Simulation summary

compound	system	method	remark	result
amorphous InGaZnO4 of low density (5.53 g/cm³)	O vacancy holding two H (charge +1; as two H on metals; the missing O was bonded to 1 Ga and 2 Zn; nearest metals Zn at 1.8 Å, Ga at 2.2 Å, Zn at 2.5 Å, Zn at 3.3 Å and Ga at 3.7 Å)	HSE06 on r²SCAN geometries	not checked against measurements; a learned potential made the glass; the structure isn't a minimum in HSE06; this form is never the stable one in HSE06	overall ESR hyperfine broadening from In, Ga and H nuclei (standard deviation σ) 12.4 mT; second-moment width √M2 of the full In, Ga and H ESR hyperfine envelope omitting the nucleus with the largest share of M2 6.7 mT; spin PR (fraction of the ~170-atom supercell) 0.057
amorphous multicomponent oxide with In, Ga and Zn cations in a mole ratio of 4:2:3	O vacancy (charge +1; the missing O was bonded to 1 In, 1 Ga and 1 Zn; nearest metals Ga at 1.9 Å, Zn at 2.4 Å, In at 2.5 Å, Zn at 2.9 Å and In at 3.5 Å)	LAK on r²SCAN geometries	not checked against measurements; a learned potential made the glass; it may ionize in a larger cell; this form is never the stable one in HSE06	overall ESR hyperfine broadening from In, Ga and H nuclei (standard deviation σ) 107.7 mT; second-moment width √M2 of the full In, Ga and H ESR hyperfine envelope omitting the nucleus with the largest share of M2 26.0 mT; spin PR (fraction of the ~170-atom supercell) 0.033
amorphous In-Ga-Zn oxide (In:Ga:Zn = 1:3:6)	interstitial H (charge 0; as H on metal; nearest metals Zn at 1.7 Å, Zn at 1.7 Å, Zn at 2.6 Å, Zn at 3.3 Å and Ga at 3.4 Å)	HSE06 on r²SCAN geometries	not checked against measurements; a learned potential made the glass; the structure isn't a minimum in HSE06; this form is never the stable one in HSE06	overall ESR hyperfine broadening from In, Ga and H nuclei (standard deviation σ) 7.3 mT; second-moment width √M2 of the full In, Ga and H ESR hyperfine envelope omitting the nucleus with the largest share of M2 2.8 mT; spin PR (fraction of the ~150-atom supercell) 0.033
amorphous Ga-Zn oxide (Ga:Zn = 1:5)	O vacancy (charge +1; the missing O was bonded to 1 Ga and 2 Zn; nearest metals Zn at 1.7 Å, Zn at 1.8 Å, Ga at 2.5 Å, Zn at 2.7 Å and Zn at 2.8 Å)	HSE06 on r²SCAN geometries	not checked against measurements; a learned potential made the glass; this form is never the stable one in HSE06	overall ESR hyperfine broadening from In, Ga and H nuclei (standard deviation σ) 0.5 mT; second-moment width √M2 of the full In, Ga and H ESR hyperfine envelope omitting the nucleus with the largest share of M2 0.3 mT; spin PR (fraction of the ~150-atom supercell) 0.049
amorphous In-Ga-Zn oxide (In:Ga:Zn = 5:1:6)	O vacancy (charge +1; the missing O was bonded to 1 In, 1 Ga and 1 Zn; nearest metals Zn at 1.7 Å, Ga at 1.9 Å, In at 2.7 Å, Zn at 3.3 Å and Zn at 3.3 Å)	HSE06 on r²SCAN geometries	not checked against measurements; a learned potential made the glass; it may ionize in a larger cell; this form is never the stable one in HSE06	overall ESR hyperfine broadening from In, Ga and H nuclei (standard deviation σ) 66.3 mT; second-moment width √M2 of the full In, Ga and H ESR hyperfine envelope omitting the nucleus with the largest share of M2 15.4 mT; spin PR (fraction of the ~160-atom supercell) 0.044
amorphous In-Ga oxide (In:Ga = 1:2)	O vacancy (charge +1; the missing O was bonded to 1 In and 2 Ga; nearest metals Ga at 1.8 Å, Ga at 2.0 Å, In at 2.3 Å, In at 3.3 Å and Ga at 3.5 Å)	HSE06 on r²SCAN geometries	not checked against measurements; a learned potential made the glass; it may ionize in a larger cell; this form is never the stable one in HSE06	overall ESR hyperfine broadening from In, Ga and H nuclei (standard deviation σ) 106.8 mT; second-moment width √M2 of the full In, Ga and H ESR hyperfine envelope omitting the nucleus with the largest share of M2 33.3 mT; spin PR (fraction of the ~180-atom supercell) 0.031
indium gallium oxide (amorphous, 1 In per 5 Ga)	O vacancy (charge +1)	HSE06 on r²SCAN geometries	not checked against measurements; a learned potential made the glass; such forms are almost never the stable ones; some sites may ionize in a larger cell; some sites aren't minima in HSE06	site-averaged root-mean-square width of the overall ESR hyperfine envelope from In, Ga and H nuclei (25 sites) 134.5 mT; square root of the second central moment of the full In, Ga and H EPR hyperfine pattern, minimum over 25 sites 53.5 mT; largest overall EPR linewidth (standard deviation) from In, Ga and H hyperfine interactions across 25 sites 427.9 mT; site-to-site scatter (1σ, 25 sites) in the standard deviation of the entire EPR pattern arising from In, Ga and H hyperfine interactions 98.5 mT
amorphous multicomponent oxide with In, Ga and Zn cations in a mole ratio of 1:2:1	interstitial H (charge 0; as H on metal; nearest metals Zn at 1.7 Å, Ga at 2.3 Å, Ga at 2.6 Å, Ga at 2.9 Å and Ga at 3.0 Å)	r²SCAN	not checked against measurements; a learned potential made the glass; this form is never the stable one in HSE06	overall ESR hyperfine broadening from In, Ga and H nuclei (standard deviation σ) 18.6 mT; second-moment width √M2 of the full In, Ga and H ESR hyperfine envelope omitting the nucleus with the largest share of M2 3.8 mT; spin PR (fraction of the ~170-atom supercell) 0.033
amorphous In-Ga-Zn oxide (In:Ga:Zn = 1:1:2)	O vacancy (charge +1; the missing O was bonded to 2 In and 2 Zn; nearest metals Zn at 1.8 Å, In at 2.2 Å, In at 2.5 Å, Zn at 2.6 Å and Ga at 3.3 Å)	HSE06 on r²SCAN geometries	not checked against measurements; a learned potential made the glass; this form is never the stable one in HSE06	overall ESR hyperfine broadening from In, Ga and H nuclei (standard deviation σ) 151.0 mT; second-moment width √M2 of the full In, Ga and H ESR hyperfine envelope omitting the nucleus with the largest share of M2 46.0 mT; spin PR (fraction of the ~160-atom supercell) 0.069
indium zinc oxide (amorphous, 2 In per 1 Zn)	interstitial H (charge 0; with a neutral H atom or a hole on O)	LAK on r²SCAN geometries	not checked against measurements; a learned potential made the glass; such forms are almost never the stable ones; most sites ionize in HSE06	site-averaged root-mean-square width of the overall ESR hyperfine envelope from In, Ga and H nuclei (4 sites) 20.4 mT; square root of the second central moment of the full In, Ga and H EPR hyperfine pattern, minimum over 4 sites 17.3 mT; largest overall EPR linewidth (standard deviation) from In, Ga and H hyperfine interactions across 4 sites 25.9 mT; site-to-site scatter (1σ, 4 sites) in the standard deviation of the entire EPR pattern arising from In, Ga and H hyperfine interactions 3.8 mT
amorphous multicomponent oxide with In, Ga and Zn cations in a mole ratio of 1:4:1	O vacancy holding one H (charge 0; as H on metal; the missing O was bonded to 2 Ga and 1 Zn; nearest metals Ga at 1.7 Å, Ga at 2.0 Å, Zn at 2.2 Å, Ga at 3.3 Å and Ga at 3.3 Å)	r²SCAN	not checked against measurements; a learned potential made the glass; it may ionize in a larger cell; this form is never the stable one in HSE06	overall ESR hyperfine broadening from In, Ga and H nuclei (standard deviation σ) 108.9 mT; second-moment width √M2 of the full In, Ga and H ESR hyperfine envelope omitting the nucleus with the largest share of M2 43.6 mT; spin PR (fraction of the ~170-atom supercell) 0.043
indium gallium oxide (amorphous, 1 In per 1 Ga)	interstitial H (charge 0; as a hydroxyl; nearest metals Ga at 2.4 Å, Ga at 2.6 Å, In at 2.7 Å, In at 2.8 Å and Ga at 2.8 Å)	r²SCAN	not checked against measurements; a learned potential made the glass; this form is never the stable one in HSE06	overall ESR hyperfine broadening from In, Ga and H nuclei (standard deviation σ) 481.3 mT; second-moment width √M2 of the full In, Ga and H ESR hyperfine envelope omitting the nucleus with the largest share of M2 40.7 mT; spin PR (fraction of the ~180-atom supercell) 0.030
amorphous multicomponent oxide with In, Ga and Zn cations in a mole ratio of 2:1:2	O vacancy holding one H (charge 0; as H on metal; the missing O was bonded to 1 In, 1 Ga and 1 Zn; nearest metals Ga at 1.8 Å, Zn at 1.9 Å, In at 2.7 Å, Zn at 3.0 Å and Zn at 3.3 Å)	r²SCAN	not checked against measurements; a learned potential made the glass; it may ionize in a larger cell; this form is never the stable one in HSE06	overall ESR hyperfine broadening from In, Ga and H nuclei (standard deviation σ) 669.9 mT; second-moment width √M2 of the full In, Ga and H ESR hyperfine envelope omitting the nucleus with the largest share of M2 26.1 mT; spin PR (fraction of the ~160-atom supercell) 0.033
amorphous Ga-Zn oxide (Ga:Zn = 1:1)	interstitial H (charge 0; as H on metal; nearest metals Zn at 1.8 Å, Zn at 1.9 Å, Zn at 2.2 Å, Zn at 2.6 Å and Zn at 2.8 Å)	LAK on r²SCAN geometries	not checked against measurements; a learned potential made the glass; the structure isn't a minimum in HSE06; this form is never the stable one in HSE06	overall ESR hyperfine broadening from In, Ga and H nuclei (standard deviation σ) 12.6 mT; second-moment width √M2 of the full In, Ga and H ESR hyperfine envelope omitting the nucleus with the largest share of M2 0.8 mT; spin PR (fraction of the ~160-atom supercell) 0.056
amorphous multicomponent oxide with In, Ga and Zn cations in a mole ratio of 10:1:1	O vacancy (charge +1; the missing O was bonded to 4 In; nearest metals In at 2.2 Å, In at 2.3 Å, In at 2.4 Å and In at 2.7 Å)	LAK on r²SCAN geometries	not checked against measurements; a learned potential made the glass; it may ionize in a larger cell; this form is never the stable one in HSE06	overall ESR hyperfine broadening from In, Ga and H nuclei (standard deviation σ) 235.1 mT; second-moment width √M2 of the full In, Ga and H ESR hyperfine envelope omitting the nucleus with the largest share of M2 68.8 mT; spin PR (fraction of the ~180-atom supercell) 0.092
amorphous Ga2O3	O vacancy (charge +1; the missing O was bonded to 3 Ga; nearest metals Ga at 1.7 Å, Ga at 2.0 Å, Ga at 2.8 Å, Ga at 3.1 Å and Ga at 3.4 Å)	HSE06 on r²SCAN geometries	not checked against measurements; a learned potential made the glass; it may ionize in a larger cell; this form is never the stable one in HSE06	overall ESR hyperfine broadening from In, Ga and H nuclei (standard deviation σ) 87.8 mT; second-moment width √M2 of the full In, Ga and H ESR hyperfine envelope omitting the nucleus with the largest share of M2 50.6 mT; spin PR (fraction of the ~180-atom supercell) 0.043